formula; space group; functional; stiffness matrix element C44 [GPa]; Poisson's ratio νH in the Hill approximation
Ni2NbTi3; P4/mmm, no. 123; PET-OMat-S (machine-learned potential); 49.51; 0.416